When the (001) surface plane of Mo1 Ni2 (Cmcm, #63) (8.3 Å film) is calculated with MS1 (remark: doubtful: it includes the strain energy of another functional's geometry), the surface energy σ is 2.49 J m⁻².
When the (11-20) surface of AgCu (R-3m) (4.1 Å film) is calculated with EAM (force field), the surface energy σ is 1.19 J m⁻².
We ran PBEsol on the (110) surface plane of Au1 Ba1 S3 Sc1 (Cmcm, #63) (3.8 Å film) and found that its surface energy σ is 0.65 J m⁻².
We ran r2SCAN on the (001) surface plane of Cu1 Ge2 Pd8 (Immm, #71) (17.2 Å film) and found that its surface energy σ is 1.48 J m⁻².
We ran SevenNet-l3i5 (machine-learned potential) on the (001) surface of Sr2NF (Fd-3m) (5.3 Å film) and found that its surface energy σ is 0.40 J m⁻².
When the (100) surface plane of Ag1 Ca6 Ga5 (Cmmm, #65) (7.7 Å film) is calculated with LDA (remark: doubtful: it includes the strain energy of another functional's geometry), the surface energy σ is 0.89 J m⁻².
We ran LDA on the (100) surface plane of Al1 Rh2 Ti1 (I4/mmm, #139) (6.2 Å film) (remark: doubtful: it includes the strain energy of another functional's geometry) and found that its surface energy σ is 2.66 J m⁻².
When the (110) surface plane of Mg3 Sn1 Zn2 (P4/mmm, #123) (9.4 Å film) is calculated with r2SCAN, the surface energy σ is 0.65 J m⁻².